ordered Zr₀.₅Ti₀.₅O₂(100) surface (space group #51), 7.8 Å film by DFT-LDA (remark: doubtful: it includes the strain energy of another functional's geometry) → surface energy γ 0.9 J/m^2
GeSiCSn(112̄0) surface (space group #156), 7.4 Å film by DFT (PBEsol) → surface energy γ 0.9 J/m^2
RuNiGe2 (space group P21), (100) surface, 4.8 Å film by DFT (PBE) → surface energy γ 1.3 J/m^2
NaO₃Br(001) surface (space group #198), 13.3 Å film by DFT (r2SCAN) → surface energy γ 0.2 J/m^2
AlSc₂(112̄0) surface (space group #194), 4.9 Å film by rev-vdW-DF2 → surface energy γ 1.4 J/m^2
ordered Ga₀.₅Al₀.₅As(100) surface (space group #31), 8.1 Å film by DFT (r2SCAN) (remark: doubtful: it includes the strain energy of another functional's geometry) → surface energy γ 0.7 J/m^2
FeSi-type RuSi (space group P213), (001) surface, 4.7 Å film by DFT (PBE) → surface energy γ 2.1 J/m^2
stishovite (SiO₂) (space group #136), (100)-oriented surface, 12.6 Å film by DFT (PBEsol) → surface energy γ 1.3 J/m^2; vs observed: SiO2 (amorphous): mean surface energy 0.26 J/m² (siloxane (Si-O-Si) surface)
AuScGe(112̄0) surface (space group #186), 6.5 Å film by DFT (PBEsol) (remark: doubtful: the cells may differ in a second way, such as a distortion that only some of them made, so their differences needn't come from the stated change) → surface energy γ 1.5 J/m^2
MnW(010) surface (space group #35), 4.2 Å film by DFT (r2SCAN) (remark: doubtful: it includes the strain energy of another functional's geometry) → surface energy γ 2.8 J/m^2
ordered Ga₀.₇₅Al₀.₂₅As(112̄0) surface (space group #156), 6.0 Å film by DFT (r2SCAN) → surface energy γ 0.7 J/m^2
ZrLu(010) surface (space group #8), 4.9 Å film by PET-OMat-S (machine-learned potential) → surface energy γ 1.2 J/m^2
InSb-I(110) surface, 6.9 Å film by DFT (PBE) → surface energy γ 0.4 J/m^2
WV₂C₃(101̄0) surface (space group #190), 8.5 Å film by PET-MAD-S 1.6 (machine-learned potential) → surface energy γ 3.6 J/m^2
NiRuSi₂(001) surface (space group #4), 9.1 Å film by PET-OMat-S (machine-learned potential) → surface energy γ 1.8 J/m^2
antifluorite Li₂Te(111) surface (space group #225), 7.4 Å film by DFT-LDA (remark: doubtful: it includes the strain energy of another functional's geometry) → surface energy γ 0.3 J/m^2
SnGa₄Ba(112̄0) surface (space group #156), 9.5 Å film by PET-OMat-S (machine-learned potential) → surface energy γ 0.4 J/m^2
B19 PtTi(001) surface, 4.8 Å film by EAM (force field) → surface energy γ 1.6 J/m^2
AlGa₂P₂As(010) surface (space group #8), 5.9 Å film by PET-MAD-S 1.6 (machine-learned potential) → surface energy γ 0.9 J/m^2
VSi (space group Amm2), (010) surface, 6.0 Å film by DFT (PBE) → surface energy γ 2.1 J/m^2
B3 AlAs(110) surface, 16.2 Å film by PBE+D4 (remark: doubtful: it includes the strain energy of another functional's geometry) → surface energy γ 1.0 J/m^2
zincblende TaC(110) surface, 6.8 Å film by WC (remark: doubtful: it includes the strain energy of another functional's geometry) → surface energy γ 2.5 J/m^2; vs observed: TaC (phase not stated): mean surface energy 1.29 J/m² (1373 K)
AlLaO₃(100) surface (space group #140), 8.1 Å film by PET-OMat-S+D3(BJ) (machine-learned potential) → surface energy γ 1.6 J/m^2
YRuBi (space group F-43m), (110) surface, 7.1 Å film by DFT (PBE) → surface energy γ 0.9 J/m^2
Bi₂Ca(110) surface (space group #63), 9.1 Å film by DFT-LDA (remark: doubtful: it includes the strain energy of another functional's geometry) → surface energy γ 0.7 J/m^2
MgCaSi(112̄0) surface (space group #187), 9.1 Å film by DFT (PBEsol) → surface energy γ 1.0 J/m^2
Nb₂Ti₃N₅(001) surface (space group #71), 22.8 Å film by LDA (VWN) (remark: doubtful: it includes the strain energy of another functional's geometry) → surface energy γ 3.0 J/m^2
Zn₅MgO₆(101̄0) surface (space group #157), 14.6 Å film by PBE+D3 (remark: doubtful: it includes the strain energy of another functional's geometry) → surface energy γ 1.3 J/m^2
SnWS₂Te₂(110) surface (space group #44), 16.1 Å film by revPBE (remark: doubtful: it includes the strain energy of another functional's geometry) → surface energy γ 0.1 J/m^2
Cs₄PBr(112̄0) surface (space group #166), 15.6 Å film by PET-OMat-S (machine-learned potential) → surface energy γ 0.1 J/m^2
dhcp Co(0001) surface (space group #194), 9.9 Å film by WC (remark: doubtful: it includes the strain energy of another functional's geometry) → surface energy γ 2.5 J/m^2; vs observed: Co (phase not stated): mean surface energy 1.95 J/m² (at melting point)
wurtzite AlP(101̄0) surface (space group #186), 6.7 Å film by DFT (PBE) → surface energy γ 0.8 J/m^2